Calculated properties

We ran RPBE//r2SCAN+rVV10 on the reaction NH3(g) + C2H5* → NH2* + C2H6(g) (exchange with a surface group; the molecule's H atom bonds to the surface group's C atom, and the rest of the molecule stays on the surface) at a surface Ga atom on otherwise bare GaN(11-20) (next to an H-covered N atom, in-plane cell area 1.14 nm²) (remark: not checked against measurements; the barrier may be largely the molecule's release from another site; the path ends above the lowest product, and the step's own rise may be far lower) and found that its E_a,overall incl. desorption (largest energy increase from any state to a later one) is 1.95 eV.
When the gas-phase oxidative addition Ru(CH2CHCHCH2)(CO)2 + CH3OH → RuH(CH2CHCHCH2)(CH3O)(CO)2 is calculated with transition-state theory with Eckart tunneling on ωB97M-V//ωB97X-D3(BJ) (remark: this method missed its lab check on rates; part of the path wasn't followed, so the barrier may be higher; may be far slower at low pressure), the decadic logarithm of the reaction rate constant in cm³ per molecule per second at 100 °C in the high-pressure limit is -26.8, the decadic logarithm of the reaction rate constant in cm³ per molecule per second at 200 °C in the high-pressure limit is -24.3, the decadic logarithm of the reaction rate constant in cm³ per molecule per second at 300 °C in the high-pressure limit is -22.7 and the decadic logarithm of the reaction rate constant in cm³ per molecule per second at 400 °C in the high-pressure limit is -21.5.
We ran G0W0@ωB97X-D3(BJ)//ωB97X-D3(BJ) on gaseous Ru(CO)3(PMe3) (name: tricarbonyl(trimethylphosphine)ruthenium) (remark: not checked against measurements) and found that its binding energy of occupied level 1, counted from the highest, with levels of like energy grouped is 7.4 eV, its binding energy of occupied level 2, counted from the highest, with levels of like energy grouped is 8.2 eV, its binding energy of occupied level 3, counted from the highest, with levels of like energy grouped is 9.1 eV, its binding energy of occupied level 4, counted from the highest, with levels of like energy grouped is 10.3 eV, its binding energy of occupied level 5, counted from the highest, with levels of like energy grouped is 12.6 eV and its binding energy of occupied level 6, counted from the highest, with levels of like energy grouped is 14.0 eV.
We ran r2SCAN molecular dynamics on the recoil ejection of O from the surface of initially clean Al(111) with 21.8 O atoms added per nm² (T = 0 K, cell area A = 0.83 nm², outward recoil ⊥ surface, outermost O bound to 3 substrate Al atoms) (remark: this method missed its lab check on differences between elements' cohesive energies) and found that its minimum recoil kinetic energy needed to escape the surface is 11.8 eV and its threshold recoil energy as a multiple of the removal energy without relaxation is 1.23.
We ran DFT-r2SCAN on an O atom (bonded to 1 Ga and 3 Zn; 3.04 Å from the defect) at an O vacancy (charge 0; the missing O was bonded to 1 Ga and 3 Zn; nearest metals Zn at 1.6 Å, Zn at 1.7 Å, Ga at 1.8 Å, Zn at 2.3 Å and Zn at 3.5 Å) in amorphous Ga-Zn oxide (Ga:Zn = 1:2) (remark: not checked against measurements; a learned potential made the glass; with the core hole its sign may differ) and found that its initial-state O 1s binding energy relative to the average for oxygen in the defect-free film is 0.17 eV and its O 1s binding energy shift without final-state effects, relative to the same atom in the absence of the defect is -0.02 eV.
We ran r2SCAN+rVV10 on a perovskite (BaZrO3)_8 cell with 1 Ba missing and W occupying 1 of the Zr positions (lowest-energy config. found, stress = 0, SG R3m) (remark: not checked against measurements) and found that its largest O displacement magnitude u_max from ideal positions is 0.17 Å.
When antipolar orthorhombic (Pbca) Hf0.75Zr0.25O2 with La on 6.25% of the cation sites and compensating vacancies on 1.56% of the O sites (stress-free, one quasi-random Hf23Zr7La2O63 cell) is calculated with DFT (LDA) (remark: not checked against measurements), the total energy difference with respect to the polar Pca2_1 polymorph is -10.2 meV per formula unit.
When SiH3SiH2SiH2 adsorbed on Si-terminated PtSi(011) (axes b < a < c) precovered with 3.8 CH2CHCH2 per nm² (1.58 nm² cell) is calculated with r2SCAN+rVV10//rev-vdW-DF2 (remark: the same calculation in rev-vdW-DF2 missed its lab check on clean surfaces), the formation energy w.r.t. SiH4(g) + H2(g) is -0.57 eV and the coverage-induced change in adsorption energy from the clean surface (positive if weaker) is 0.62 eV.
When a Zn atom (bonded to 4 O; 3.65 Å from the defect) at interstitial H (charge -1; as H on metal; nearest metals Zn at 1.7 Å, Ga at 1.8 Å, Zn at 2.2 Å, Zn at 3.0 Å and Zn at 3.1 Å) in amorphous Ga-Zn oxide (Ga:Zn = 1:5) is calculated with LAK on r2SCAN geometries (remark: such values missed their lab check; a learned potential made the glass; usually not the lowest form at this charge), the electric quadrupole interaction constant C_Q(⁶⁷Zn) is 25.6 MHz.
We ran DD-PBE0 on HSE06 geometries on Bi on Si's site in β-Si3N4 (P63/m) (charge 0, spin 1/2, about Cs symmetry, nucleus: Bi with 4 N at 2.09 to 2.11 Å, part of the defect, 2.11 Å from the atom with the most spin) (remark: this charge is never the stable one) and found that its Voronoi spin population of the atom is 0.208 electrons.
When the reaction SiBr* + H* → HBr* + Si* on Si/Ti-terminated C54-TiSi2(131) (axes a < b < c) is calculated with harmonic transition-state theory on RPBE//rev-vdW-DF2 (remark: the saddle is mainly another motion than the bond's breaking), the log10 of the backward rate constant in site⁻¹ s⁻¹ at 300 °C and unit coverages is 11.8.
We ran DFT-r2SCAN on cobalt at the Σ3 (112)[1-10] symmetric tilt grain boundary in fcc iridium (1 solute atom per 0.72 nm²) (remark: this method missed its lab check) and found that its impurity segregation energy from substitutional solution in bulk iridium, energetically most favourable site (negative if bound) is -0.10 eV.
When a Sn–O defect pair (Sn_Hf–O_i) in monoclinic HfO2 (charge -1, spin 1/2, about C1 symmetry, nucleus: Hf with 8 O at 2.06 to 2.32 Å, 2.1 Å from the atom with the most spin) is calculated with r2SCAN on HSE06 geometries (remark: this charge is never the stable one; the isotropic part lacks core polarization), the ¹⁷⁷Hf isotropic hyperfine parameter a_iso is -25.2 MHz and the dipolar ¹⁷⁷Hf hyperfine coupling constant T (A∥ = a_iso + 2T) is -0.59 MHz.
When a surface O atom (bonded to H and 3 Zn; donating an H bond to O; 1.8 Å below the adsorbate-free surface's top heavy atom) beside reacted acetylacetone (enol) (split into C5H7O2 (on Zn) and H (on O)) on hydroxylated wurtzite ZnO(10-10), with 3.0 terminal OH, 3.0 bridging OH and 3.0 H2O per nm² of surface (adsorption density 0.75 nm⁻²) is calculated with PBEsol ΔSCF on r2SCAN+rVV10 geometries (remark: other products may be lower), the binding energy E_b of the oxygen 1s level with respect to the vacuum level of the surface without adsorbates (calibrated to one measured line) is 536.50 eV and the O 1s chemical shift referenced to the substrate's own O 1s line is 1.45 eV.
When a free-standing (110) film of 6 cation layers cut from rutile (P42/mnm) TiO2 (2×1 cell, bare, doped with 2 Gd for Ti and 1 O vacancy per 38 Å² cell, dopants in the outermost cation layer) is calculated with one-shot HSE06 on r2SCAN+rVV10 orbitals and geometries (remark: the same calculation in r2SCAN+rVV10 missed its lab check; includes a lasting rearrangement of the host), the dopant segregation energy ΔE_seg from the slab centre (negative when favoured) is -0.363 eV per Gd.
We ran harmonic transition-state theory on rev-vdW-DF2 on the reaction Si2H6* + Cl* → SiH3SiH2* + HCl* on Si-terminated tetragonal MoSi2(112) precovered with 4.8 Cl per nm² (1.24 nm² cell) (remark: this method missed its lab check on clean surfaces' barriers; the surface itself rearranges; the layer rearranges into a higher form than its reference, and a lower one may exist) and found that its log10 of the forward rate constant in s⁻¹ at 200 °C, per site at unit coverages is 0.6, its log10 of the forward rate constant in s⁻¹ at 300 °C, per site at unit coverages is 2.8, its log10 of the forward rate constant in s⁻¹ at 400 °C, per site at unit coverages is 4.3 and its log10 of the backward rate constant in site⁻¹ s⁻¹ at 300 °C and unit coverages is 6.8.
When Ge on Si's site next to Te on Si's site in diamond cubic Si (Fd-3m) (charge +1, spin 1/2, about C3v symmetry, nucleus: Si with 4 Si at 2.35 to 2.36 Å, 8.17 Å from the atom with the most spin, mean of 6 alike) is calculated with r2SCAN on HSE06 geometries (remark: probably depends on the cell's size; sensitive to the k-mesh; the isotropic part lacks core polarization), the ²⁹Si isotropic hyperfine coupling constant is -16.3 MHz and the anisotropic HF interaction constant b for ²⁹Si (defined by A∥ = a + 2b) is -0.26 MHz.
We ran ωB97M-V/SMD//B3LYP-D4 on HF attack on a SiH2(GeH3)-GeH3 cluster representing SiGe with Si–Ge bond rupture in aqueous medium (A-type (associative) path, +1 explicit H2O, 1 M etchant) (remark: this method missed its lab check) and found that its free energy of the pre-reaction complex with respect to the isolated reactants at 25 °C is 28.1 kJ/mol, its free energy of the adduct intermediate relative to the isolated reactants at 25 °C is 130.6 kJ/mol and its free-energy change from the separated reactants to the second transition state (Si–Ge bond scission accompanied by hydrogen transfer) at 25 °C is 133.9 kJ/mol.
We ran r2SCAN ΔSCF on r2SCAN+rVV10 geometries on a C atom (bonded to 3 F and C; one of 2 alike) of intact adsorbed hexafluoroacetylacetone (enol) on (110) surface of molybdenum with a 2×1 superstructure of oxygen in threefold hollows at half-monolayer coverage (adsorption density 0.89 nm⁻²) (remark: not checked against measurements; at best metastable, as a reacted form is lower) and found that its core-level C 1s binding-energy shift (relative to C bonded to 3 F and C in gaseous Hhfac, a mean over 2 such atoms, after adding the adsorbate-free surface's work function) is -2.15 eV, its initial-state part of the C 1s shift (relative to C bonded to 3 F and C in gaseous Hhfac, a mean over 2 such atoms, after adding the adsorbate-free surface's work function) is -0.05 eV and its final-state (screening) part of the C 1s shift (relative to C bonded to 3 F and C in gaseous Hhfac, a mean over 2 such atoms, after adding the adsorbate-free surface's work function) is -2.10 eV.
When a Sc-on-Zn substitution in cubic ordered Mg0.25Zn0.75Se (No. 215) (atomically ordered alloy) is calculated with DD-RSH-CAM (remark: this method missed its lab check on levels), the zero-phonon line for hole capture in charge state 0 is 3.07 eV, the relaxation energy E_rel (hole capture, initial charge 0) is 0.35 eV, the average phonon energy for hole capture in charge state 0 is 27 meV, the Huang–Rhys factor (lower bound) for hole capture in the 0 charge state is 12.9, the classical barrier ΔE_b for non-radiative hole capture in the 0 charge state is 5.33 eV and the luminescence peak if a centre of charge 0 captures a hole radiatively is 2.72 eV.
We ran r2SCAN+rVV10 on a surface Ta atom (bonded to 10 Ta, and to N of the adsorbate; level with the adsorbate-free surface's top heavy atom; one of 2 alike) beside reacted NO (split into N (on Ta) and O (on Ta)) on bare Ta(110) surface (adsorption density 0.81 nm⁻²) (remark: other products may be lower) and found that its smallest bonded Ta–Ta distance is 2.76 Å, its longest Ta–Ta bond length is 3.36 Å and its distance from surface Ta to the bonded N atom of the adsorbate is 2.22 Å.
When perovskite CaTiO3 with 1 Ba for Ca and 1 Zr for Ti in 8 formula units (one quasi-random cell, stress-free, space group P1) is calculated with HSE06 on r2SCAN+rVV10 geometries (remark: not checked against measurements), the theoretical band gap E_g is 4.1 eV.
We ran LAK with a full core hole on r2SCAN geometries on an O atom (neighbours Ga at 1.97 Å (which has 5 O), In at 2.17 Å (6 O), Ga at 2.18 Å (5 O), In at 2.19 Å (7 O)) in amorphous In-Ga oxide (In:Ga = 2:1) (defect-free, quenched sample 5, 1 eV broadening, energy scale calibrated to ZnO's measured peak) (remark: not checked against measurements; a learned potential made the glass) and found that its X-ray absorption cross-section σ at O K-edge peak 1 of 3 is 1.06 Mb, its O K-edge XANES peak height (absolute cross section, 2nd of 3 peaks) is 0.69 Mb and its σ_abs at the 3rd of 3 O K-edge peaks is 0.59 Mb.
We ran RPBE on rescaled r2SCAN geometries on one Cl atom captured by the P monovacancy in hexagonal Mo1 P1 (No. 187) (remark: not checked against measurements) and found that its log10 of the vacancy concentration per host atom required to trap 50% of the Cl at 100 °C is -81.0, its log10 of the vacancy concentration per host atom required to trap 50% of the Cl at 400 °C is -45.2 and its log10 of the vacancy concentration per host atom required to trap 50% of the Cl at 800 °C is -28.6.
We ran PBEsol ΔSCF on r2SCAN+rVV10 geometries on a Cl atom (no bond to the surface; accepting 3 H bonds from O) of reacted SiMe3Cl (split into C3H9Si (on O) and Cl (with no bond to the surface)) on amorphous Ta2O5 with a surface OH density of 4.7 nm⁻² (adsorption density 0.79 nm⁻²) (remark: its lab check passed, but had no case like this; one small patch, and a learned potential made the glass; the surface is metastable, as it has a lower form; other products may be lower) and found that its binding energy E_b of the chlorine 2p3/2 level with respect to the vacuum level of the surface without adsorbates (calibrated to one measured line) is 202.15 eV.
We ran DFT-HSE06 on Al on Si's site next to S on O's site in α-quartz SiO2 (P3221) (charge +2, spin 1/2, about C1 symmetry, nucleus: O with 2 Si at 1.59 to 1.64 Å, 3.9 Å from the atom with the most spin) and found that its principal component of A(¹⁷O) with the smallest absolute value is -2.53 MHz, its ¹⁷O HFC principal value A_ii (second largest in magnitude) is -2.63 MHz, its ¹⁷O HFC principal value A_ii (greatest in magnitude) is -4.68 MHz and its core contribution to the ¹⁷O Fermi contact term is 0.37 MHz.
When Li in an interstitial position in monoclinic Al7 B1 N8 (No. 8) (atomically ordered alloy) is calculated with DD-RSH-CAM, the d_NN(Li–N) at q = +1 is 1.83 Å and the d_NN(Li–N) at q = 0 is 1.81 Å.
We ran DFT-HSE06 on a W–O defect pair (W_In–O_i) in monoclinic Ga1 In1 O4 Zn1 (No. 10) (cation-ordered model, 6-fold O-coordinated In site, mean neighbour distance 2.19 Å, spin moment 0 μB at charge +1 and 1 μB at charge 0, higher-energy local minimum at charge +1) (remark: such energies were too low in their lab check) and found that its vertical optical ionization energy, electron to the conduction band, initial charge state 0 is 1.26 eV and its E_em for hole capture at q = 0 (vertical, if radiative) is 1.76 eV.
When an In atom (in C2H6In; bonded to 2 C, and to 3 W of the surface) of the adsorbed product of the step InMe3 → InMe2* + Me* on (110) surface of tungsten with a 2×1 superstructure of oxygen in threefold hollows at half-monolayer coverage (adsorption density 0.88 nm⁻²) is calculated with PBEsol ΔSCF on r2SCAN+rVV10 geometries (remark: its lab check passed, but had no case like this; its calibration, in a metal, may not carry over; the product may have lower forms), the binding energy of the In 3d5/2 photoemission line (zero at the Fermi level, calibrated using one measured line) is 444.02 eV.
When adsorbed SiCl4 → adsorbed SiCl3 + adsorbed Cl on Ni/Si-terminated NiSi(111) bearing 1.9 acac ligands per nm² (1.54 nm² cell, acac: acetylacetonate) is calculated with rev-vdW-DF2 (remark: this method missed its lab check on clean surfaces' barriers; the barrier may be too low, as DFT didn't follow the whole path), the barrier height from the adsorbed reactant to the transition state is 0.82 eV and the transition-state energy referenced to the vapour-phase reactant is 0.31 eV.
When a Ta-on-Al substitution in sapphire (Al2O3) (spin-polarized, total moment 0 μB at charge state +2 and 1 μB at charge state +1) is calculated with HSE06 + one-dimensional multiphonon theory (remark: from an extrapolated curve; other routes probably dominate; depends on where the coupling is taken; such values missed their lab check badly, and real capture can be far faster), the direct NMP electron capture cross section, 300 K, charge state +2 is 1.4e-22 cm², the direct NMP electron capture cross section, 150 K, charge state +2 is 1.3e-22 cm², the direct NMP electron capture cross section, 450 K, charge state +2 is 4.1e-22 cm², the direct multiphonon electron capture coefficient at 300 K for the defect in charge state +2 is 2.7e-15 cm³/s and the E_σ for electron capture near 300 K, initial charge state q = +2 is 0.04 eV.
We ran PW6B95-D3(BJ)//ωB97X-D3(BJ) on the gas-phase reaction between SnCl4 and SiHCl yielding the insertion product Sn(SiHCl2)Cl3 and found that its enthalpy of reaction at 298 K is -237.0 kJ/mol.